Calculated properties

polar orthorhombic (Pca21) ZrO2 with Y on 6.25% of the cation sites, Ce on 3.12% of the cation sites and compensating vacancies on 1.56% of the O sites, stress-free, one quasi-random Zr29Y2CeO63 cell, single domain, axis 1 the long one and 3 along the polarization as counted from fluorite / DFT (r2SCAN) (remark: not checked against measurements) / piezoelectric tensor component d33 -1.7 pm/V / piezoelectric tensor component d31 -2.4 pm/V / piezoelectric tensor component d32 -3.2 pm/V / piezoelectric tensor component d15 -2.6 pm/V / piezoelectric tensor component d24 9.4 pm/V / d33,f piezo coefficient of a clamped thin film (c-axis direction) -3.48 pm/V
AlN(0001), with NH2 on three in four of the top Al atoms and NH3 on the rest, Si atom (in Cl5Si2; bonded to 2 Cl and Si, and to N of the surface) of reacted Si2Cl6 (split into Cl5H2NSi2 (with NH2 from the slab, with no bond to the surface) and Cl (on Al)), coverage 1.00 per nm² / PBEsol ΔSCF on r2SCAN+rVV10 geometries (remark: its lab check passed, but had no case like this; the slab has an unscreened polarization field; the slab's own field lowers the top's lines by roughly 0.55 eV against the substrate's; other products may be lower) / Si 2p3/2 core ionization energy (relative to the vacuum level of the surface with no adsorbate, calibrated using one experimental peak) 106.60 eV
wurtzite Al0.67Sc0.33N with Lu on 4.17% of the cation sites, stress-free, one quasi-random Al30Sc16Lu2N48 cell / DFT-LDA / longitudinal wave velocity along the c axis at constant electric displacement 7.93 km/s
hexagonal vanadium(III) nitride (space group P-6m2, No. 187), H_i defect, under 1 bar of H2, if no compound forms / DFT (r2SCAN) (remark: not checked against measurements) / common logarithm of the equilibrium H-to-host atom ratio in solid solution at 100 °C -17.6 / common logarithm of the equilibrium H-to-host atom ratio in solid solution at 400 °C -11.5 / common logarithm of the equilibrium H-to-host atom ratio in solid solution at 800 °C -8.7
Ga + As system (two neutral atoms in free space), lowest electronic state found, positive if the As end is positive / scalar-relativistic r2SCAN / permanent dipole moment (PDM) at R = 1.2 Å -0.80 D / permanent dipole moment (PDM) at R = 1.3 Å -1.11 D / permanent dipole moment (PDM) at R = 1.4 Å -1.40 D / permanent dipole moment (PDM) at R = 1.5 Å -1.67 D / permanent dipole moment (PDM) at R = 1.6 Å -1.90 D / permanent dipole moment (PDM) at R = 1.8 Å -2.28 D
the reaction SiIOC(CH3)(CHC(CH3)(O))* → acac* + SiI* on Co/Si-terminated CoSi(100), acac: acetylacetonate / harmonic transition-state theory on optB88-vdW//rev-vdW-DF2 (remark: the same calculation in rev-vdW-DF2 missed its lab check on barriers; the saddle has no imaginary mode on a rigid slab; close to its periodic image, so may depend on the cell's size; the barrier may be too low, as DFT didn't follow the whole path) / log10(k_rev/s⁻¹) at 300 °C, per site at unit coverages 6.3
amorphous HfO2 film surface with an areal OH density of 6.7/nm², reaction C6H5S* + H* → PhSH at a full inhibitor layer of benzenethiol (bound by PhSH + OH* → C6H5S* + H2O; 4.2 per nm²), 1.19 nm² cell / transition-state theory on rev-vdW-DF2//r2SCAN+rVV10 (remark: r2SCAN+rVV10 missed its lab check on layers' densities and losses; one patch of a glass that a learned potential made) / Arrhenius Ea of the forward reaction at 250 °C 0.33 eV / log10 of the forward rate constant in s⁻¹ at 250 °C 9.8 / common logarithm of the rate coefficient for the reverse process (per second) at 250 °C 10.4 / −kB d ln k_des/d(1/T) of the gaseous product at 250 °C 0.98 eV / log10(k_des/s⁻¹) of the gaseous product at 250 °C 8.6
O_i defect in amorphous In-Ga oxide, cation ratio In:Ga = 1:2, at a site where it rests at charge 0 as a peroxide ion, with O bonded to Ga at 1.91 Å, Ga at 1.94 Å, and O bonded to Ga at 1.99 Å, Ga at 2.03 Å, Fermi level at the conduction band minimum, against ½O2 / hybrid DFT (HSE06) (remark: a learned potential made the glass; not checked against measurements, and a related check on crystals missed; a single hole may be bound too weakly; one site in one model) / charged-state formation energy (q = -1) 0.52 eV
N_O defect in a-In-Zn-O (In/Zn = 2/1), at an O site originally bonded to Zn at 2.07 Å, Zn at 2.10 Å, In at 2.17 Å, In at 2.32 Å / DFT (r2SCAN) (remark: a learned potential made the glass; not checked against measurements, and a related check on crystals missed; the RPA puts such levels lower in energy; one site in one model; in a larger cell the conduction band may take its electrons) / (+/-) CTL below the CBM 0.30 eV
low-density a-InGaZnO4 model with ρ = 5.53 g·cm⁻³, Zn atom (bonded to 5 O; to 4 O without the defect; 3.63 Å from the defect) at interstitial H (charge -1; as H on metal; nearest metals Zn at 1.7 Å, In at 1.9 Å, Ga at 3.1 Å, Ga at 3.4 Å and Zn at 3.4 Å) / DFT (r2SCAN) (remark: such values missed their lab check; a learned potential made the glass; usually not the lowest form at this charge) / QCC C_Q for Zn-67 -25.7 MHz / asymmetry parameter of the nuclear quadrupole interaction 0.53
the gas-phase ion-pair formation e⁻ + SnCl4(py) → SnCl3(py)⁺ + Cl⁻ + e⁻, py: pyridine / r2SCAN-D4//ωB97X-D3(BJ) (remark: not checked against measurements) / thermochemical threshold at 0 K 6.26 eV
zincblende carborundum, N_i defect / DFT (r2SCAN) / Q_Bader(N), q = +2 -1.75 e / Q_Bader(N), q = 0 -2.04 e
amorphous mixed oxide of indium, gallium and zinc in the atomic proportions 4:1:1, In atom (bonded to 5 O; to 4 O without the defect; 3.89 Å from the defect) at an O vacancy holding one H (charge -1; as H on metal; the missing O was bonded to 4 In; nearest metals In at 1.8 Å, In at 2.0 Å, In at 2.6 Å, In at 2.8 Å and In at 3.4 Å) / DFT (r2SCAN) (remark: such values missed their lab check, which had only other elements; a learned potential made the glass; it may ionize in a larger cell; metals trap two of the electrons, and in HSE06 such forms are almost never as stable as charge +1; the sign means little, as η is near 1) / quadrupole coupling constant C_Q of ¹¹⁵In 174 MHz / asymmetry parameter of the nuclear quadrupole interaction 0.98
SiO2 on InGaZnO4 (both amorphous), O atom (bonded to 2 Si at 1.61 to 1.64 Å with an angle of 140°; 1.9 Å into the amorphous SiO2 from the interface) in a stack / HSE06 ΔSCF (remark: atoms' shifts narrowly missed their lab check; one small model of the interface; includes this model's interface dipole) / O 1s chemical shift from the average binding energy in the bulk-like region of the amorphous InGaZnO4 1.41 eV
Cu2O(100) slab with 5.6 bridge-bonded OH per nm² (native Cu oxide model), reaction C4H10O3P* + H2 → BuPO3H2 + H* at a full inhibitor layer of butylphosphonic acid (bound by BuPO3H2 + OH* → PC4H10O3* + H2O; 5.6 per nm²), 1.43 nm² cell, gas at 10 Pa / transition-state theory on HSE06-D3(BJ)//r2SCAN+rVV10 (remark: r2SCAN+rVV10 missed its lab check on layers' densities and losses; a higher saddle may lie on the way; a lower path may exist) / common logarithm of the rate coefficient for the reverse process (per second) at 250 °C 2.5 / log10 of the reactive sticking probability at 250 °C -17.8
cubic copper (space group Fm-3m, No. 225), pair of C atoms occupying interstitial sites, 108-site supercell, 2.83 Å apart, sharing 2 host neighbours, each C beside 6 Cu / DFT (r2SCAN) (remark: not checked against measurements) / binding energy (positive for attraction) -0.336 eV
vacuum-separated ZrO2 (-111) slab containing 2 cation layers and constructed from the monoclinic structure (space group P21/c), bare / r2SCAN+rVV10 (remark: not checked against measurements) / mean d(M–O_2c) at the surface 1.98 Å / Bader partial charge averaged over surface oxygen atoms bridging 2 cations -1.21 e / mean d(M–O_3c) at the surface 2.16 Å / Bader partial charge averaged over surface oxygen atoms bridging 3 cations -1.34 e / mean d(M–O_4c) at the surface 2.21 Å / Bader partial charge averaged over surface oxygen atoms bridging 4 cations -1.36 e
the gas-phase reaction PH2(NMe2) → PH2 + NMe2 / a collision-limit estimate on ωB97M(2)//PBE0-D3(BJ) (remark: not checked against measurements) / maximum possible log10 k∞ at 200 °C, k∞ in s⁻¹ -12.6 / maximum possible log10 k∞ at 300 °C, k∞ in s⁻¹ -7.2 / maximum possible log10 k∞ at 400 °C, k∞ in s⁻¹ -3.4
Hf(NH3)Cl2* fragmentation step giving HfCl2* + NH3* on a HfN(100) slab with an Hf/N mixed termination / harmonic transition-state theory on rev-vdW-DF2 (remark: this method missed its lab check on barriers; the program warned about an electronic state) / log10 kf(200 °C) in s⁻¹ 4.4 / log10 kf(300 °C) in s⁻¹ 5.9 / log10 kf(400 °C) in s⁻¹ 6.9 / log10(k_rev/s⁻¹) at 300 °C, per site at unit coverages 5.8
the second intermediate in the aqueous cleavage of the Si-O bond of Si(OH)2F-OSi(OH)3 (a cluster model of SiO2) by H3PO4, 3 further explicit waters, etchant at 1 mol/L, associative path; at this point: adduct / B3LYP-D4/C-PCM / Si–O(leaving group) distance 1.897 Å
monoclinic gallium sesquioxide, V_O defect, in its lowest form at each charge / DD-r2SCAN (remark: not checked against measurements) / lowest eigenvalue of the elastic dipole tensor in charge state 0 (positive for lattice expansion) -10.6 eV / median of the three elastic dipole tensor eigenvalues for the defect with charge 0 (positive when the crystal tends to expand) -1.8 eV / largest principal value of the elastic dipole tensor in charge state 0 (positive for lattice expansion) 0.7 eV
amorphous indium gallium oxide with an atomic In:Ga ratio of 1:5, In atom (bonded to 6 O; 3.45 Å from the defect) at interstitial H (charge -1; as H on metal; nearest metals Ga at 1.5 Å, Ga at 2.8 Å, Ga at 3.1 Å, Ga at 3.3 Å and In at 3.4 Å) / DFT (r2SCAN) (remark: such values missed their lab check, which had only other elements; a learned potential made the glass; usually not the lowest form at this charge) / quadrupole coupling constant C_Q of ¹¹⁵In -214 MHz / asymmetry parameter of the nuclear quadrupole interaction 0.17
atomic carbon occupying a subsurface interstice of cobalt/silicon-terminated CoSi2(110), 1.2 C atoms/nm², most stable site up to 2.15 Å deep / r2SCAN+rVV10 on rescaled rev-vdW-DF2 geometries (remark: the same calculation in rev-vdW-DF2 missed its lab check on pure metals) / absorption energy (μ_C = E(CH4) − 2 E(H2), gas-phase references, exothermic negative) 3.09 eV / ΔE vs. C(ads) 0.68 eV
surface ring cyclo[C(CH2CH3)(SiI2)CHCHCHCH] on Si-terminated IrSi(011) (in the setting with b < a < c) / rev-vdW-DF2 (remark: this method missed its lab check) / E_f (vs. CH4(g), SiH4(g), HI(g), H2(g)) 2.23 eV
amorphous Al2O3 with 7.2 OH per nm², reaction O-H* + SiHCl3 → O-SiHCl2* + HCl, 1.11 nm² cell, gas at 10 Pa / transition-state theory on optB88-vdW//r2SCAN+rVV10 (remark: r2SCAN+rVV10 missed its lab check on sticking probabilities; includes a surface proton's move; one patch of a glass that a learned potential made; other bonds change too; the slab has a lower form) / Arrhenius activation energy of the reaction from the adsorbed state at 250 °C 0.13 eV / log10 of the forward rate constant from the adsorbed state (s⁻¹) at 250 °C 11.6
amorphous SiO2 film surface with an areal OH density of 4.1/nm², reaction O-H* + Hf(MeCp)2Me(OMe) → O-Hf(MeCp)2(OMe)* + CH4 (Hf(MeCp)2Me(OMe) = methoxo(methyl)bis(methylcyclopentadienyl)hafnium) at a full inhibitor layer of trimethoxy(propyl)silane (bound by Si(nPr)(OMe)3 + H* → SiC5H13O2* + CH4O; 2.8 per nm²), less one molecule per cell,, 1.45 nm² cell / ωB97M-V//r2SCAN+rVV10 (remark: not checked against measurements; an unconfirmed saddle; one patch of a glass that a learned potential made; the slab has a lower form) / transition-state energy relative to the separated reactants 0.15 eV / activation energy Ea referenced to the adsorbed state 1.17 eV / ETS(inhibited) − ETS(uninhibited), each at its best site 0.76 eV
CH on the Si-terminated (110) surface of Mo5Si3 / optB88-vdW//rev-vdW-DF2 (remark: the same calculation in rev-vdW-DF2 missed its lab check) / formation energy referenced to gas-phase CH4 and H2 0.96 eV
zinc blende AlN with Zn on 4.17% of the cation sites and V on 2.08% of the cation sites, stress-free, one quasi-random Al45Zn2VN48 cell / HSE06 on r2SCAN+rVV10 geometries (remark: this method missed its lab check) / calculated band gap Eg (counting any defect levels) 1.8 eV
As + Lu system (two neutral atoms in free space), lowest electronic state found, head-on collision, by centre-of-mass energy / scalar-relativistic ωB97M-V (remark: not checked against measurements) / apsis of the collision at 1000 eV 0.665 Å / apsis of the collision at 3000 eV 0.4879 Å
β-Si3N4(0001) substrate with reactive-site densities of 6.0 NH2/nm² and 6.0 NH/nm², reaction N-H* + N-Hf(NEtMe)3* → (N)2Hf(NEtMe)2* + HNEtMe (later ligand exchange; following N-H* + Hf(NEtMe)4 → N-Hf(NEtMe)3* + HNEtMe; the grafted Hf is bonded to one NH and one NH2 of the surface), 1.50 nm² cell / r2SCAN+rVV10 / q_Bader of the reacting H atom at the TS 0.48 e / q_Bader of the reacting Hf atom at the TS 2.49 e
reaction Rh(hfac)(CO)2* → Rh(hfac)(CO)* + CO* on Rh(211), hfac: hexafluoroacetylacetonate / harmonic transition-state theory on rev-vdW-DF2 (remark: this method missed its lab check on barriers) / log10 kf(200 °C) in s⁻¹ 11.3 / log10 kf(300 °C) in s⁻¹ 11.4 / log10 kf(400 °C) in s⁻¹ 11.5 / log10(k_rev/s⁻¹) at 300 °C, per site at unit coverages 6.8 / log10 of the fraction of gas-phase collisions with the surface that lead to reaction at 300 °C 0.0
L12 PdCu3 (space group Pm-3m), r2SCAN structure / r2SCAN + SOC + Boltzmann transport with a constant mean free path (remark: the same calculation in r2SCAN missed its lab check) / Hall carrier concentration nH at 295 K (from the magnitude of the mean RH) 8.22 ×10²² cm⁻³ / μH(295 K) per nm of mean free path 0.915 cm2/V·s